{"compound": "GaAuSSe", "space_group": "Cm", "method": "r²SCAN+D3(BJ)", "shortest distance from Ga to its first shell of neighbours [Å]": 2.326, "longest distance from Ga to its first shell of neighbours [Å]": 2.539}
{"compound": "AlGaNP", "space_group": "Pm", "method": "GGA-PBE", "shortest distance from Ga to its first shell of neighbours [Å]": 1.991, "longest distance from Ga to its first shell of neighbours [Å]": 2.366}
{"compound": "GaCuCd4O6", "space_group": "P2/m", "method": "GGA-PBEsol", "shortest distance from Ga to its first shell of neighbours [Å]": 1.899, "longest distance from Ga to its first shell of neighbours [Å]": 1.899}
{"compound": "Ga8Se7S", "space_group": "Cm", "method": "PBE+D3(BJ)", "shortest distance from Ga to its first shell of neighbours [Å]": 2.381, "longest distance from Ga to its first shell of neighbours [Å]": 2.488}
{"compound": "Ga2In6Te3Se5", "space_group": "Pm", "method": "r²SCAN+D3(BJ)", "shortest distance from Ga to its first shell of neighbours [Å]": 2.502, "longest distance from Ga to its first shell of neighbours [Å]": 2.659}
{"compound": "ScGaO3", "space_group": "Cm", "method": "r²SCAN", "shortest distance from Ga to its first shell of neighbours [Å]": 1.854, "longest distance from Ga to its first shell of neighbours [Å]": 2.145}
{"compound": "In2GaBP4", "space_group": "Pm", "method": "GGA-PBE", "shortest distance from Ga to its first shell of neighbours [Å]": 2.353, "longest distance from Ga to its first shell of neighbours [Å]": 2.569}
{"compound": "Al3Ga3NP5", "space_group": "Cm", "method": "GGA-PBE", "shortest distance from Ga to its first shell of neighbours [Å]": 2.039, "longest distance from Ga to its first shell of neighbours [Å]": 2.428}
{"compound": "Al2Ga3ScN6", "space_group": "Cm", "method": "GGA-PBE", "shortest distance from Ga to its first shell of neighbours [Å]": 1.951, "longest distance from Ga to its first shell of neighbours [Å]": 2.016}
{"compound": "Al2GaInSc2N6", "space_group": "C2", "method": "GGA-PBEsol", "shortest distance from Ga to its first shell of neighbours [Å]": 2.076, "longest distance from Ga to its first shell of neighbours [Å]": 2.314}
{"compound": "Al6GaScN8", "space_group": "C2/m", "method": "GGA-PBEsol", "shortest distance from Ga to its first shell of neighbours [Å]": 1.992, "longest distance from Ga to its first shell of neighbours [Å]": 2.128}
{"compound": "In2Ga4Se3S3", "system": "sheet, +6% uniaxial strain along a shortest lattice vector, other dimensions held", "method": "GGA-PBEsol", "remark": "doubtful", "shortest distance from Ga to its first shell of neighbours [Å]": 2.315}
{"compound": "AlGaO3", "space_group": "Cm", "method": "GGA-PBE", "shortest distance from Ga to its first shell of neighbours [Å]": 1.838, "longest distance from Ga to its first shell of neighbours [Å]": 2.112}
{"compound": "Al3Ga2InN6", "space_group": "Cm", "method": "GGA-PBEsol", "shortest distance from Ga to its first shell of neighbours [Å]": 1.955, "longest distance from Ga to its first shell of neighbours [Å]": 1.972}
{"compound": "AlGa3As4", "space_group": "Cm", "method": "DFT-LDA", "shortest distance from Ga to its first shell of neighbours [Å]": 2.436, "longest distance from Ga to its first shell of neighbours [Å]": 2.448}
{"compound": "GaAlCu2Co2As2", "space_group": "Pm", "method": "GGA-PBE", "shortest distance from Ga to its first shell of neighbours [Å]": 2.390, "longest distance from Ga to its first shell of neighbours [Å]": 2.891}
{"compound": "In3GaN4", "space_group": "Pm", "method": "GGA-PBE", "shortest distance from Ga to its first shell of neighbours [Å]": 1.974, "longest distance from Ga to its first shell of neighbours [Å]": 2.059}
{"compound": "AlGaIn2O6", "space_group": "Cm", "method": "GGA-PBEsol", "shortest distance from Ga to its first shell of neighbours [Å]": 1.927, "longest distance from Ga to its first shell of neighbours [Å]": 2.106}
{"compound": "Al2GaIn3Sb6", "space_group": "Cm", "method": "GGA-PBEsol", "shortest distance from Ga to its first shell of neighbours [Å]": 2.648, "longest distance from Ga to its first shell of neighbours [Å]": 2.705}
{"compound": "GaZnHgSb2", "space_group": "P2/m", "method": "GGA-PBE", "shortest distance from Ga to its first shell of neighbours [Å]": 3.070, "longest distance from Ga to its first shell of neighbours [Å]": 3.171}
{"compound": "Ga2AlN3", "space_group": "Cc", "method": "GGA-PBEsol", "shortest distance from Ga to its first shell of neighbours [Å]": 1.945, "longest distance from Ga to its first shell of neighbours [Å]": 1.955}
{"compound": "GaVS4", "space_group": "Cmmm", "system": "at 7.5 GPa", "method": "GGA-PBEsol", "remark": "doubtful", "shortest distance from Ga to its first shell of neighbours [Å]": 2.311}
{"compound": "GaCsTe2", "space_group": "C2/c", "method": "GGA-PBEsol", "shortest distance from Ga to its first shell of neighbours [Å]": 2.610, "longest distance from Ga to its first shell of neighbours [Å]": 2.650}
{"compound": "GaIn3S4", "system": "two-dimensional (2D) nanosheet, under an in-plane biaxial strain of -0.5%", "method": "GGA-PBEsol", "remark": "doubtful", "shortest distance from Ga to its first shell of neighbours [Å]": 2.348}
{"compound": "AlGaAs2", "space_group": "Cm", "method": "GGA-PBEsol", "shortest distance from Ga to its first shell of neighbours [Å]": 2.464, "longest distance from Ga to its first shell of neighbours [Å]": 2.468}
{"compound": "NbGaSe4", "space_group": "P2/m", "method": "PBE+D3(BJ)", "shortest distance from Ga to its first shell of neighbours [Å]": 2.532, "longest distance from Ga to its first shell of neighbours [Å]": 2.754}
{"compound": "In2GaTe2S2", "space_group": "Pm", "method": "PBE+D3(BJ)", "shortest distance from Ga to its first shell of neighbours [Å]": 2.268, "longest distance from Ga to its first shell of neighbours [Å]": 3.102}
{"compound": "Ga2PAs", "space_group": "Cm", "method": "GGA-PBEsol", "shortest distance from Ga to its first shell of neighbours [Å]": 2.345, "longest distance from Ga to its first shell of neighbours [Å]": 2.451}
{"compound": "Al5GaAs6", "space_group": "Cm", "method": "GGA-PBE", "shortest distance from Ga to its first shell of neighbours [Å]": 2.494, "longest distance from Ga to its first shell of neighbours [Å]": 2.504}
{"compound": "Ga3AlN4", "space_group": "Cm", "method": "DFT-LDA", "shortest distance from Ga to its first shell of neighbours [Å]": 1.921, "longest distance from Ga to its first shell of neighbours [Å]": 1.943}
{"compound": "Al3GaIn4N8", "space_group": "Cm", "method": "GGA-PBE", "shortest distance from Ga to its first shell of neighbours [Å]": 1.978, "longest distance from Ga to its first shell of neighbours [Å]": 2.118}
{"compound": "GaCr2As", "space_group": "P21", "method": "GGA-PBEsol", "shortest distance from Ga to its first shell of neighbours [Å]": 2.455, "longest distance from Ga to its first shell of neighbours [Å]": 3.019}